Simulation summary

OH-covered a-SiO2 with 4.1 OH sites per nm², reaction (O)2BCl* + H2O → (O)2B(OH)* + HCl (co-reactant's ligand exchange; following O-H* + BCl3 → O-BCl2* + HCl and then O-H* + O-BCl2* → (O)2BCl* + HCl; the grafted B is bonded to two O of the surface), 1.45 nm² supercell; HSE06-D3(BJ)//r2SCAN+rVV10 with a ωB97M-V cluster correction (remark: not checked against measurements; one patch of a glass that a learned potential made); binding energy of the reactant to the surface (negative if bound) -0.42 eV; overall reaction energy ΔE (isolated reactants → isolated products) -0.42 eV; E(adsorbed products before desorption) − E(separated reactants) -0.70 eV; volatile by-product desorption energy 0.28 eV